DFT results

PBEsol on HSE06 geometries gives hafnium-site lanthanum neighboring hafnium-site tantalum in HfO₂ (Pca2₁) (charge -1, spin 1/2, about C1 symmetry, nucleus: Hf with 7 O at 2.04 to 2.23 Å, 3.5 Å from the atom with the most spin) (remark: hardly checked against measurements for such a metal; the electron may be partly the host's own; the isotropic part lacks core polarization) an A_iso(¹⁷⁷Hf) of 17.0 MHz and an axial part (A∥ − A_iso)/2 of the ¹⁷⁷Hf hyperfine tensor of -0.50 MHz.